[PET-MAD-S 1.6 (machine-learned potential)] Ca3CTe [Pm-3m], -2.25% uniaxial strain along [001]: energy relative to the unstrained cell = 4.340 meV/atom, uniaxial stress, positive in tension = -2.549 GPa
[MACE-MPA-0 (machine-learned potential)] ZnSiO3 [Imm2], -1.2% biaxial strain in the (100) plane: energy relative to the unstrained cell = 3.486 meV/atom, mean in-plane stress, positive in tension = -5.226 GPa
[PBEsol] AlGa2P3 [P3m1, no. 156], +2% biaxial strain in the (0001) plane: energy relative to the unstrained cell = 9.038 meV/atom, mean in-plane stress, positive in tension = 3.598 GPa
[SevenNet-0 (machine-learned potential)] V4TiSi3 [I4/mcm, no. 140], -3% biaxial strain in the (001) plane: energy relative to the unstrained cell = 31.83 meV/atom, mean in-plane stress, positive in tension = -13.85 GPa
[PET-OMat-S (machine-learned potential)] Fe4CoPt3 [I4/mmm], -1.2% biaxial strain in the (001) plane: energy relative to the unstrained cell = 1.923 meV/atom, mean in-plane stress, positive in tension = -1.954 GPa
[PET-OMat-S (machine-learned potential)] ordered Na0.5Li0.5SbF6 [R-3m, no. 166], -0.8% biaxial strain in the (10-10) plane: energy relative to the unstrained cell = 0.269 meV/atom, mean in-plane stress, positive in tension = -0.313 GPa
[LDA] Sn2Cu3Ag3 [Pmm2, no. 25], +1.5% biaxial strain in the (100) plane, other dimensions held (remark: doubtful): energy relative to the unstrained cell = 4.877 meV/atom
[PBEsol] ordered Ga0.8Al0.2As [I-4, no. 82], -2.4% biaxial strain in the (001) plane (remark: doubtful): energy relative to the unstrained cell = 9.787 meV/atom